Calculated properties

HfSiP (space group P4/nmm) by DFT-r2SCAN => unscreened intraband plasma energy 5.38 eV, lowest principal unscreened plasma frequency 2.60 eV, lowest plasmon excitation energy 19.63 eV, solar absorptance of an opaque sample 48 %, visible light transmittance of a 10 nm film 33 %, hyperbolic window width 0.08 eV
Sc2NiIrGa4 (space group Amm2) by DFT-r2SCAN => mean Bader charge on scandium atoms 1.60 e, mean Bader charge on nickel atoms -0.91 e, mean Bader charge on iridium atoms -1.77 e, mean Bader charge on gallium atoms -0.13 e